Simulation summary

crystal	symmetry	functional	calculated smallest direct gap [eV]
MgS	F-43m	PBE+D3	3.503